Compound & Space group & Functional & Result \\
\hline
bismuth magnesium titanate & P4mm, tetragonal & r2SCAN & Ti–O nearest-neighbor distance 1.77 Å; Mg–O nearest-neighbor distance 1.94 Å; Bi–O nearest-neighbor distance 2.31 Å \\
Li4PoO5 & P-1 & r2SCAN & Po–O nearest-neighbor distance 1.99 Å; Li–O nearest-neighbor distance 2.00 Å \\
K6FeS4 & P63mc & r2SCAN+rVV10 & Fe–S nearest-neighbor distance 2.40 Å; K–S nearest-neighbor distance 3.10 Å \\
BaLa$_{5}$Te$_{8}$ & I$\bar{4}$, tetragonal & r2SCAN+rVV10 & La–Te nearest-neighbor distance 3.24 Å; Ba–Te nearest-neighbor distance 3.38 Å \\
Mn2Ti3Sn(PO4)6 & R3 & r2SCAN+U & P–O nearest-neighbor distance 1.51 Å; Ti–O nearest-neighbor distance 1.89 Å; Sn–O nearest-neighbor distance 2.00 Å; Mn–O nearest-neighbor distance 2.19 Å \\
Na2Cu2UTe4 & C2/m, no. 12 & r2SCAN+rVV10 & Cu–Te nearest-neighbor distance 2.64 Å; U–Te nearest-neighbor distance 3.04 Å; Na–Te nearest-neighbor distance 3.19 Å \\
Ba$_{2}$CaO$_{2}$F$_{2}$ & I4/mmm, tetragonal & r2SCAN & Ca–O nearest-neighbor distance 2.22 Å; Ca–F nearest-neighbor distance 2.39 Å; Ba–F nearest-neighbor distance 2.61 Å \\
Cu$_{3}$OsCl$_{8}$ & C222, orthorhombic & r2SCAN & Cu–Cl nearest-neighbor distance 2.27 Å; Os–Cl nearest-neighbor distance 2.34 Å \\